First-principles data

Al5 Ga1 N6 (Pm)
functional: GGA-PBEsol
Hill shear modulus: 117.0 GPa
E_Hill: 293.6 GPa
Poisson's ratio (Voigt–Reuss–Hill average): 0.255
empirical-model Hv: 17.66 GPa
longitudinal sound velocity vl (polycrystalline): 9.730 km s⁻¹

Ge2 Ni5 Pt1 Si4 (Pm), (010) biaxial strain, ε∥ = +3%, ε⊥ = 0
functional: MACE-MPA-0 (machine-learned potential)
total energy per atom referenced to zero strain: 24.35 meV/atom
mean in-plane stress σ∥ (positive = tensile): 9.216 GPa

Ge1 Ti1 Zr1 (Cmcm)
functional: MACE-MPA-0 (machine-learned potential)
θD from the mean sound velocity: 398.9 K

Sb2 Se3 (Pnma), -1.5% biaxial strain parallel to (100)
functional: PBE+D3(BJ)
total energy per atom referenced to zero strain: 3.235 meV/atom
mean in-plane stress σ∥ (positive = tensile): -1.299 GPa